Relaxed structures from a DFT study of Mo(PF3)5 adsorbed on Mo(110) precovered with 3.4 I per nm²

They can include metastable forms and reference structures, such as a clean host or a free molecule. Learned potentials proposed many of the starting structures, and made any amorphous part.

A slab (F15I6Mo101P5), relaxed in rev-vdW-DF2 with the first 50 atoms held:
127
Lattice="13.6343 0 0 -4.5448 12.8545 0 0 0 25" pbc="T T F"
Mo 0 0 6
Mo 2.727 0 6
Mo 5.454 0 6
Mo 8.181 0 6
Mo 10.907 0 6
Mo -0.909 2.571 6
Mo 1.818 2.571 6
Mo 4.545 2.571 6
Mo 7.272 2.571 6
Mo 9.998 2.571 6
Mo -1.818 5.142 6
Mo 0.909 5.142 6
Mo 3.636 5.142 6
Mo 6.363 5.142 6
Mo 9.089 5.142 6
Mo -2.727 7.713 6
Mo 0 7.713 6
Mo 2.727 7.713 6
Mo 5.454 7.713 6
Mo 8.181 7.713 6
Mo -3.636 10.284 6
Mo -0.909 10.284 6
Mo 1.818 10.284 6
Mo 4.545 10.284 6
Mo 7.272 10.284 6
Mo 0.909 1.286 8.226
Mo 3.636 1.286 8.226
Mo 6.363 1.286 8.226
Mo 9.089 1.286 8.226
Mo 11.816 1.286 8.226
Mo 0 3.856 8.226
Mo 2.727 3.856 8.226
Mo 5.454 3.856 8.226
Mo 8.181 3.856 8.226
Mo 10.907 3.856 8.226
Mo -0.909 6.427 8.226
Mo 1.818 6.427 8.226
Mo 4.545 6.427 8.226
Mo 7.272 6.427 8.226
Mo 9.999 6.427 8.226
Mo -1.818 8.998 8.226
Mo 0.909 8.998 8.226
Mo 3.636 8.998 8.226
Mo 6.363 8.998 8.226
Mo 9.089 8.998 8.226
Mo -2.727 11.569 8.226
Mo 0 11.569 8.226
Mo 2.727 11.569 8.226
Mo 5.454 11.569 8.226
Mo 8.181 11.569 8.226
Mo 2.709 0.002 10.45
Mo 8.188 0.001 10.442
Mo 1.818 2.572 10.439
Mo 7.28 2.574 10.446
Mo 3.654 5.156 10.429
Mo 11.807 5.152 10.449
Mo -0.006 7.7 10.432
Mo -0.902 10.275 10.441
Mo 1.811 10.272 10.443
Mo 7.275 10.275 10.407
Mo 9.997 10.274 10.442
Mo 10.912 0.005 10.464
Mo -0.906 2.58 10.482
Mo 4.552 2.56 10.452
Mo 10.023 2.571 10.454
Mo 9.091 5.129 10.46
Mo 0.902 5.165 10.482
Mo 6.363 5.163 10.457
Mo -2.712 7.708 10.452
Mo 2.731 7.705 10.48
Mo 5.457 7.715 10.463
Mo 8.178 7.712 10.456
Mo 4.534 10.296 10.467
Mo 0.914 12.84 10.461
Mo 9.063 12.852 10.453
Mo 2.728 3.835 12.49
Mo 3.687 1.283 12.632
Mo 6.4 1.272 12.587
Mo 9.058 1.283 12.579
Mo -0.011 3.847 12.641
Mo 5.438 3.843 12.611
Mo 8.182 3.833 12.593
Mo 7.278 6.413 12.616
Mo 9.982 6.429 12.614
Mo -1.826 8.991 12.595
Mo 0.939 8.983 12.596
Mo 3.628 9.029 12.59
Mo 6.364 8.985 12.586
Mo 9.06 8.976 12.592
Mo -2.653 11.517 12.571
Mo 5.526 11.52 12.578
Mo 8.178 11.549 12.566
Mo -0.057 11.608 12.592
Mo 0.9 1.23 12.662
Mo -0.89 6.423 12.734
Mo 4.535 6.361 12.708
Mo 1.77 6.485 12.658
Mo 2.727 11.566 12.711
Mo 11.767 1.292 12.76
Mo 10.961 3.85 12.758
F 2.997 5.949 14.253
F 11.754 0.888 14.66
I 1.6 2.892 14.818
I 4.991 8.309 14.945
I 1.078 10.609 14.914
I -3.955 12.172 14.898
I 4.333 12.549 14.9
I 5.299 2.166 14.972
F 7.99 4 15.002
F 9.112 8.924 15.024
F -2.133 9.325 15.047
P 11.248 3.527 15.111
F 7.412 6.319 15.055
P -0.357 6.392 15.053
Mo 10.876 5.929 15.239
P 8.681 5.394 15.554
P 10.471 8.146 15.56
F 0.111 7.738 15.817
F 10.167 2.661 15.939
F 0.622 5.474 15.949
F 12.484 3.008 15.99
F 8.055 5.207 17.004
F 10.331 8.791 17.01
P 11.262 5.768 17.557
F 11.494 4.368 18.247
F -1.138 6.517 18.201
F 10.166 6.304 18.562

A slab (F15I6Mo101P5), relaxed in rev-vdW-DF2 with the first 50 atoms held:
127
Lattice="13.6343 0 0 -4.5448 12.8545 0 0 0 25" pbc="T T F"
Mo 0 0 6
Mo 2.727 0 6
Mo 5.454 0 6
Mo 8.181 0 6
Mo 10.907 0 6
Mo -0.909 2.571 6
Mo 1.818 2.571 6
Mo 4.545 2.571 6
Mo 7.272 2.571 6
Mo 9.998 2.571 6
Mo -1.818 5.142 6
Mo 0.909 5.142 6
Mo 3.636 5.142 6
Mo 6.363 5.142 6
Mo 9.089 5.142 6
Mo -2.727 7.713 6
Mo 0 7.713 6
Mo 2.727 7.713 6
Mo 5.454 7.713 6
Mo 8.181 7.713 6
Mo -3.636 10.284 6
Mo -0.909 10.284 6
Mo 1.818 10.284 6
Mo 4.545 10.284 6
Mo 7.272 10.284 6
Mo 0.909 1.286 8.226
Mo 3.636 1.286 8.226
Mo 6.363 1.286 8.226
Mo 9.089 1.286 8.226
Mo 11.816 1.286 8.226
Mo 0 3.856 8.226
Mo 2.727 3.856 8.226
Mo 5.454 3.856 8.226
Mo 8.181 3.856 8.226
Mo 10.907 3.856 8.226
Mo -0.909 6.427 8.226
Mo 1.818 6.427 8.226
Mo 4.545 6.427 8.226
Mo 7.272 6.427 8.226
Mo 9.999 6.427 8.226
Mo -1.818 8.998 8.226
Mo 0.909 8.998 8.226
Mo 3.636 8.998 8.226
Mo 6.363 8.998 8.226
Mo 9.089 8.998 8.226
Mo -2.727 11.569 8.226
Mo 0 11.569 8.226
Mo 2.727 11.569 8.226
Mo 5.454 11.569 8.226
Mo 8.181 11.569 8.226
Mo 2.707 0.003 10.449
Mo 8.189 -0.001 10.447
Mo 1.812 2.574 10.446
Mo 3.649 5.146 10.406
Mo 6.367 5.151 10.447
Mo 0.006 7.702 10.45
Mo -0.905 10.28 10.444
Mo 1.814 10.282 10.442
Mo 7.276 10.278 10.408
Mo 9.081 12.846 10.443
Mo -0.908 2.576 10.504
Mo 4.543 2.568 10.46
Mo 7.278 2.572 10.451
Mo 10.009 2.571 10.451
Mo 9.091 5.125 10.46
Mo 0.892 5.154 10.484
Mo 11.799 5.158 10.454
Mo -2.71 7.713 10.456
Mo 2.725 7.709 10.46
Mo 5.457 7.712 10.453
Mo 8.181 7.713 10.458
Mo 4.535 10.293 10.467
Mo 9.996 10.277 10.451
Mo 0.913 12.847 10.461
Mo 6.369 12.851 10.457
Mo 2.716 3.876 12.543
Mo 3.693 1.283 12.631
Mo 6.399 1.272 12.594
Mo 9.043 1.278 12.591
Mo 11.809 1.276 12.613
Mo 8.172 3.829 12.595
Mo 5.402 3.863 12.61
Mo 1.859 6.432 12.608
Mo 4.57 6.412 12.596
Mo 7.297 6.407 12.609
Mo 9.978 6.432 12.64
Mo -1.819 9.007 12.597
Mo 0.928 9.023 12.587
Mo 3.607 9.011 12.592
Mo 6.348 8.985 12.597
Mo 9.051 8.992 12.592
Mo -2.669 11.537 12.582
Mo 5.536 11.522 12.593
Mo -0.056 11.614 12.595
Mo 8.173 11.581 12.586
Mo 0.936 1.266 12.685
Mo -0.029 3.877 12.67
Mo 2.732 11.567 12.71
Mo 10.913 3.857 12.775
Mo -0.909 6.447 12.781
F 11.702 1.301 14.91
P 11.146 2.95 14.919
I 1.534 2.983 14.874
F 7.977 4.001 14.945
F 1.813 6.549 14.916
P 0.079 6.573 14.895
I 4.889 8.096 14.914
I 1.077 10.642 14.924
I -4.028 12.194 14.922
I 4.363 12.487 14.918
I 5.266 2.169 14.968
F 7.482 6.317 14.991
F 9.173 8.834 14.972
F -2.11 9.225 14.96
Mo 10.866 5.862 15.146
P 8.736 5.359 15.537
P 10.525 8.022 15.537
F 9.991 2.533 15.95
F 0.088 7.806 15.914
F 12.257 3.231 16.049
F 0.119 5.454 16.058
F 8.033 5.198 16.957
F 10.391 8.736 16.955
P 11.096 5.726 17.523
F -1.278 6.356 18.246
F 11.113 4.335 18.279
F 10 6.419 18.425

A slab (F15I6Mo101P5), relaxed in rev-vdW-DF2 with the first 50 atoms held:
127
Lattice="13.6343 0 0 -4.5448 12.8545 0 0 0 25" pbc="T T F"
Mo 0 0 6
Mo 2.727 0 6
Mo 5.454 0 6
Mo 8.181 0 6
Mo 10.907 0 6
Mo -0.909 2.571 6
Mo 1.818 2.571 6
Mo 4.545 2.571 6
Mo 7.272 2.571 6
Mo 9.998 2.571 6
Mo -1.818 5.142 6
Mo 0.909 5.142 6
Mo 3.636 5.142 6
Mo 6.363 5.142 6
Mo 9.089 5.142 6
Mo -2.727 7.713 6
Mo 0 7.713 6
Mo 2.727 7.713 6
Mo 5.454 7.713 6
Mo 8.181 7.713 6
Mo -3.636 10.284 6
Mo -0.909 10.284 6
Mo 1.818 10.284 6
Mo 4.545 10.284 6
Mo 7.272 10.284 6
Mo 0.909 1.286 8.226
Mo 3.636 1.286 8.226
Mo 6.363 1.286 8.226
Mo 9.089 1.286 8.226
Mo 11.816 1.286 8.226
Mo 0 3.856 8.226
Mo 2.727 3.856 8.226
Mo 5.454 3.856 8.226
Mo 8.181 3.856 8.226
Mo 10.907 3.856 8.226
Mo -0.909 6.427 8.226
Mo 1.818 6.427 8.226
Mo 4.545 6.427 8.226
Mo 7.272 6.427 8.226
Mo 9.999 6.427 8.226
Mo -1.818 8.998 8.226
Mo 0.909 8.998 8.226
Mo 3.636 8.998 8.226
Mo 6.363 8.998 8.226
Mo 9.089 8.998 8.226
Mo -2.727 11.569 8.226
Mo 0 11.569 8.226
Mo 2.727 11.569 8.226
Mo 5.454 11.569 8.226
Mo 8.181 11.569 8.226
Mo 0.024 0.005 10.447
Mo 8.188 0.01 10.441
Mo 1.852 2.554 10.437
Mo 4.547 2.575 10.443
Mo 10.009 2.576 10.413
Mo 11.797 5.149 10.436
Mo 6.384 5.164 10.427
Mo -0.022 7.701 10.385
Mo 1.822 10.28 10.44
Mo 9.979 10.255 10.426
Mo -1.81 12.84 10.44
Mo 10.918 -0.001 10.471
Mo -0.901 2.562 10.473
Mo 7.273 2.566 10.453
Mo 0.921 5.139 10.473
Mo 3.635 5.122 10.452
Mo 9.093 5.134 10.46
Mo -2.726 7.708 10.455
Mo 2.737 7.711 10.475
Mo 5.448 7.719 10.475
Mo 8.169 7.716 10.478
Mo -0.906 10.288 10.458
Mo 4.535 10.284 10.506
Mo 7.277 10.291 10.467
Mo 0.906 12.85 10.515
Mo 0.883 8.948 12.522
Mo -2.719 11.522 12.542
Mo 0.917 1.3 12.617
Mo 6.361 1.312 12.623
Mo 9.14 1.278 12.567
Mo 11.797 1.344 12.615
Mo 0.06 3.817 12.555
Mo 5.504 3.849 12.55
Mo 8.178 3.856 12.587
Mo 1.747 6.447 12.577
Mo 4.589 6.397 12.588
Mo 7.301 6.421 12.62
Mo 9.991 6.417 12.639
Mo -1.815 8.977 12.585
Mo 9.108 8.972 12.618
Mo 8.241 11.533 12.614
Mo 5.459 11.6 12.626
Mo 3.592 1.28 12.683
Mo 2.716 3.831 12.687
Mo 10.94 3.848 12.696
Mo -0.896 6.394 12.696
Mo 3.606 9.016 12.684
Mo 6.368 9.009 12.662
Mo 0.024 11.532 12.68
Mo 2.764 11.609 12.701
F 13.132 0.623 14.127
F 2.841 5.564 14.111
I 7.828 0.571 14.935
I 4.393 2.963 14.934
P -0.214 6.029 14.941
I 1.674 10.096 14.881
I -1.629 12.381 14.935
P 11.441 3.262 14.951
F 8.005 3.915 15.043
I 4.891 7.843 14.966
F -1.887 9.055 15.012
I 6.854 10.941 14.99
F 9.366 8.761 15.115
Mo 11.014 5.664 15.215
F 7.582 6.264 15.162
F 0.741 4.878 15.54
F -0.836 2.731 15.636
P 8.8 5.254 15.593
P 10.698 7.902 15.571
F 10.493 2.29 15.827
F 0.427 7.193 15.865
F -2.96 8.536 17.03
F 8.226 5.079 17.071
P 11.434 5.289 17.497
F 11.06 3.895 18.143
F -0.73 5.381 18.069
F 10.736 6.194 18.59

A slab (F15I6Mo101P5), relaxed in rev-vdW-DF2 with the first 50 atoms held:
127
Lattice="13.6343 0 0 -4.5448 12.8545 0 0 0 25" pbc="T T F"
Mo 0 0 6
Mo 2.727 0 6
Mo 5.454 0 6
Mo 8.181 0 6
Mo 10.907 0 6
Mo -0.909 2.571 6
Mo 1.818 2.571 6
Mo 4.545 2.571 6
Mo 7.272 2.571 6
Mo 9.998 2.571 6
Mo -1.818 5.142 6
Mo 0.909 5.142 6
Mo 3.636 5.142 6
Mo 6.363 5.142 6
Mo 9.089 5.142 6
Mo -2.727 7.713 6
Mo 0 7.713 6
Mo 2.727 7.713 6
Mo 5.454 7.713 6
Mo 8.181 7.713 6
Mo -3.636 10.284 6
Mo -0.909 10.284 6
Mo 1.818 10.284 6
Mo 4.545 10.284 6
Mo 7.272 10.284 6
Mo 0.909 1.286 8.226
Mo 3.636 1.286 8.226
Mo 6.363 1.286 8.226
Mo 9.089 1.286 8.226
Mo 11.816 1.286 8.226
Mo 0 3.856 8.226
Mo 2.727 3.856 8.226
Mo 5.454 3.856 8.226
Mo 8.181 3.856 8.226
Mo 10.907 3.856 8.226
Mo -0.909 6.427 8.226
Mo 1.818 6.427 8.226
Mo 4.545 6.427 8.226
Mo 7.272 6.427 8.226
Mo 9.999 6.427 8.226
Mo -1.818 8.998 8.226
Mo 0.909 8.998 8.226
Mo 3.636 8.998 8.226
Mo 6.363 8.998 8.226
Mo 9.089 8.998 8.226
Mo -2.727 11.569 8.226
Mo 0 11.569 8.226
Mo 2.727 11.569 8.226
Mo 5.454 11.569 8.226
Mo 8.181 11.569 8.226
Mo 7.299 2.568 10.423
Mo 10.007 2.57 10.45
Mo 11.8 5.164 10.447
Mo 5.455 7.722 10.45
Mo -0.911 10.267 10.424
Mo 1.793 10.271 10.428
Mo 7.276 10.283 10.409
Mo 9.084 12.847 10.442
Mo 2.721 0.001 10.459
Mo 8.172 0 10.453
Mo 10.907 0.002 10.46
Mo 1.803 2.582 10.458
Mo 4.541 2.573 10.452
Mo 12.719 2.579 10.504
Mo 0.905 5.144 10.494
Mo 3.648 5.143 10.45
Mo 6.364 5.149 10.461
Mo 9.095 5.127 10.453
Mo -2.712 7.71 10.454
Mo 0.013 7.71 10.468
Mo 2.745 7.703 10.462
Mo 8.18 7.715 10.454
Mo -3.633 10.273 10.456
Mo 4.535 10.292 10.459
Mo 0.91 12.849 10.455
Mo 5.528 3.797 12.545
Mo 3.615 1.289 12.593
Mo 6.325 1.272 12.608
Mo 9.017 1.266 12.605
Mo 11.805 1.272 12.613
Mo 8.185 3.818 12.618
Mo -0.043 3.894 12.65
Mo 7.3 6.429 12.58
Mo 9.975 6.431 12.641
Mo 1.844 6.452 12.604
Mo -1.803 9.014 12.616
Mo 0.892 9.04 12.582
Mo 3.57 9.042 12.586
Mo 6.363 9.002 12.592
Mo 9.061 8.992 12.583
Mo -2.666 11.531 12.559
Mo 2.758 11.539 12.623
Mo 5.529 11.541 12.593
Mo 0.039 11.566 12.615
Mo 8.161 11.588 12.588
Mo 0.918 1.251 12.68
Mo 2.749 3.851 12.664
Mo 4.549 6.448 12.681
Mo 10.898 3.862 12.777
Mo -0.927 6.457 12.778
P 0.108 6.695 14.847
I 4.842 0.353 14.95
F 11.682 1.322 14.948
I 1.272 2.947 14.909
P 11.066 2.93 14.909
F 7.94 4.06 14.94
I 4.516 4.641 14.939
F 1.823 6.544 14.921
I 4.918 8.426 14.938
I -4.026 12.145 14.921
I 4.217 12.409 14.912
F 7.474 6.389 14.957
F 9.169 8.844 14.965
F -2.116 9.252 14.958
Mo 10.856 5.894 15.182
P 8.714 5.418 15.517
P 10.526 8.054 15.551
F 0.195 8.038 15.716
F 9.881 2.504 15.897
F 12.101 3.296 16.098
F 0.034 5.686 16.108
F 7.989 5.283 16.932
F 10.375 8.79 16.955
P 10.967 5.729 17.562
F 10.801 4.335 18.296
F -1.375 6.206 18.341
F 9.914 6.524 18.431
